ordered Cd₀.₅Hg₀.₅S [P4̄m2]
functional: HSE06
theoretical direct gap Eg,dir: 1.161 eV

BaSr3Si4N8 [Cm], -1.5% biaxial strain in the (001) plane
functional: PBEsol
directional harmonic mean hole mass ⟨1/mh*⟩⁻¹: 0.806 m_e
strain energy per atom: 4.856 meV/atom
mean in-plane stress σ∥ (positive = tensile): -3.672 GPa